CsNaGd2S4 in R-3m | HSE06 | computed least direct gap 3.10 eV
Cu2ZnBeTe4 in I-42m | r2SCAN+rVV10 | least plasma energy over polarisations 3.36 eV | ratio of the second-greatest to the greatest of the three principal plasma energies 1 | share of sunlight that a flat surface absorbs 53 % | transmittance of daylight through a film 10 nm thick 91 % | plasmonic quality −ε1/ε2 at 633 nm 0.00 | reflectance at 633 nm 24 %